compound & space group & system & theory & highest power factor over relaxation time (300 K) [×10¹⁰ W/(m K² s)] & highest power factor over relaxation time (600 K) [×10¹⁰ W/(m K² s)] & highest power factor over relaxation time (900 K) [×10¹⁰ W/(m K² s)] \\
\hline
4H-SnSe2 & P6_3mc & hole carriers & HSE06 with spin–orbit coupling & 14 & 34 & 60 \\